{"compound": "AsP₃", "space_group": "R3, #146", "system": "neutral arsenic-on-phosphorus antisite defect (AsP), 36-atom supercell", "method": "r²SCAN+rVV10", "theoretical widest gap near the Fermi level [eV]": 1.119, "theoretical gap between filled and empty levels [eV]": 1.119}
{"compound": "FeAuZn(001) slab", "space_group": "P4/nmm, #129", "system": "t_film = 9.5 Å", "method": "PBEsol+DMFT", "largest lasting moment of a d shell in the paramagnet [μB]": 1.910, "largest instantaneous moment of a d shell [μB]": 2.361}
{"compound": "Mg₂Y₃Sc", "space_group": "P4/mmm, #123", "method": "DFT-LDA", "remark": "doubtful: it includes the strain energy of another functional's geometry", "formation energy [eV per atom]": 0.0}
{"compound": "Sc₄Ru₃Si(110) slab", "space_group": "P4/mmm, #123", "system": "t_film = 4.6 Å", "method": "optB88-vdW", "density of states within about 0.2 eV of the Fermi level [states/eV per atom]": 0.911}
{"compound": "tantalum diselenide (TaSe₂)", "space_group": "Cmce, #64", "system": "freestanding sheet, 3-layer slab", "method": "HSEsol+SOC", "density of states within about 0.2 eV of the Fermi level [states/eV per atom]": 0.507}
{"compound": "Na₄LiSbO₅", "space_group": "Cm, #8", "method": "HSE06 hybrid DFT", "mean distance from Li to its 4 nearest neighbours [Å]": 2.155, "mean distance from Na to its 4 nearest neighbours [Å]": 2.284}
{"compound": "Mg4Bi3", "space_group": "I-43d", "method": "PET-OMat-S (machine-learned potential)", "elastic constant C11 [GPa]": 40.19, "elastic constant C12 [GPa]": 29.28, "elastic constant C44 [GPa]": -1.13}
{"compound": "Ca₂Zn₄AlGe₃", "space_group": "P4̄m2, #115", "system": "neutral native aluminum interstitial (Alᵢ), 40-atom supercell", "method": "vdW-DF-cx", "density of states within about 0.4 eV of the Fermi level [states/eV per atom]": 0.216}
{"compound": "LaYGa₂Al₂(112̄0) slab", "space_group": "P3̄m1, #164", "system": "t_film = 4.3 Å", "method": "DFT (PBEsol)", "density of states within about 0.2 eV of the Fermi level [states/eV per atom]": 0.485}
{"compound": "SnGe₅SSe₅", "space_group": "Pm, #6", "system": "neutral missing selenium atom (VSe) (site 5 of 5), 24-atom supercell", "method": "HSE06 hybrid DFT", "theoretical widest gap near the Fermi level [eV]": 0.741, "theoretical gap between filled and empty levels [eV]": 0.741}
{"compound": "Al₂PSb", "space_group": "Fdd2, #43", "method": "r2SCAN meta-GGA", "volume [Å³ per atom]": 25}
{"compound": "KHfO₃(110) slab", "space_group": "C2/c, #15", "system": "t_film = 7.7 Å", "method": "DFT (PBEsol)", "electron affinity [eV]": 1.2}